| compound | symmetry | theory | result |
|---|---|---|---|
| orthorhombic RhNiPt$_{2}$Al$_{4}$ | Imm2 | r2SCAN | density of states within about 0.4 eV of the Fermi level 0.401 states/eV per atom |
| trigonal V$_{2}$RhS$_{4}$Se$_{2}$ | P3m1 | HSE06 | largest spin moment on one atom 1.199 μB |